DFT results

Q: What does LAK on r²SCAN geometries give for an O atom (bonded to 1 In, 1 Ga and 2 Zn; 3.55 Å from the defect) at interstitial H (charge +1; as a hydroxyl; nearest metals Zn at 2.6 Å, Ga at 2.6 Å, Zn at 2.7 Å, In at 2.8 Å and In at 3.2 Å) in amorphous InGaZnO₄ cooled from the melt at 3 K/ps (remark: such values missed their lab check; a learned potential made the glass; includes a lasting rearrangement of the glass)?
A: The C_Q(¹⁷O) is 3.20 MHz.